Calculated properties

crystal & system & theory & remark & result \\
\hline
adlayer of MoCp on Mo(321) & periodic surface cell of 1.67 square nanometres & RPBE//rev-vdW-DF2 & not checked against measurements; at best metastable in rev-vdW-DF2; a forced packing, past saturation & mean formation energy per adsorbate (5.4 per nm², against Mo(s), CH4(g) and H2(g)) 7.97 eV \\
NH adlayer on the Si-terminated NbSi2(10-12) surface & periodic surface cell of 1.53 square nanometres & rev-vdW-DF2 & not checked against measurements & mean formation energy per adsorbate (0.7 per nm², against NH3(g) and H2(g)) -1.03 eV \\
CHC-covered Ru(10-11) & periodic surface cell of 0.93 square nanometres & r2SCAN+rVV10//rev-vdW-DF2 & - & mean formation energy per adsorbate (7.6 per nm², against CH4(g) and H2(g)) 2.13 eV; mean formation energy per adsorbate (8.6 per nm², against CH4(g) and H2(g)) 2.50 eV; mean formation energy per adsorbate (9.7 per nm², against CH4(g) and H2(g)) 2.79 eV \\
adlayer of WCp on Si-terminated tetragonal WSi2(112) & periodic surface cell of 1.66 square nanometres & optB88-vdW//rev-vdW-DF2 & not checked against measurements & mean formation energy per adsorbate (4.2 per nm², against W(s), CH4(g) and H2(g)) 4.77 eV \\
CH3C adlayer/ε-TaN(10-11) (N-terminated) & periodic surface cell of 1.12 square nanometres & r2SCAN+rVV10//rev-vdW-DF2 & not checked against measurements & mean formation energy per adsorbate (0.9 per nm², against CH4(g) and H2(g)) 0.91 eV; mean formation energy per adsorbate (3.6 per nm², against CH4(g) and H2(g)) 0.94 eV; mean formation energy per adsorbate (5.4 per nm², against CH4(g) and H2(g)) 1.65 eV; mean formation energy per adsorbate (6.3 per nm², against CH4(g) and H2(g)) 1.90 eV; mean formation energy per adsorbate (7.1 per nm², against CH4(g) and H2(g)) 2.07 eV \\
B/Co(0001) adlayer system with atomic B & periodic surface cell of 0.85 square nanometres & RPBE//rev-vdW-DF2 & not checked against measurements; may be far too high, as forms that rebuild the surface were set aside & mean formation energy per adsorbate (9.4 per nm², against BH3(g) and H2(g)) -0.83 eV \\
an adlayer of SiF on Rh(111) & 1.01 nm² cell & r2SCAN+rVV10//rev-vdW-DF2 & the slab's lower magnetic state isn't used & mean formation energy per adsorbate (1.0 per nm², against HF(g), SiH4(g) and H2(g)) -3.36 eV; mean formation energy per adsorbate (4.0 per nm², against HF(g), SiH4(g) and H2(g)) -3.39 eV; mean formation energy per adsorbate (6.0 per nm², against HF(g), SiH4(g) and H2(g)) -3.38 eV; mean formation energy per adsorbate (7.9 per nm², against HF(g), SiH4(g) and H2(g)) -3.36 eV; mean formation energy per adsorbate (9.9 per nm², against HF(g), SiH4(g) and H2(g)) -3.18 eV; mean formation energy per adsorbate (12.9 per nm², against HF(g), SiH4(g) and H2(g)) -2.72 eV \\
CH2CHCH2 overlayer on NiSi(010) (mixed Ni/Si termination, b < a < c) & periodic surface cell of 1.16 square nanometres & optB88-vdW//rev-vdW-DF2 & not checked against measurements; lies above a mixture of thinner and denser layers in rev-vdW-DF2 & mean formation energy per adsorbate (6.1 per nm², against CH4(g) and H2(g)) 2.67 eV \\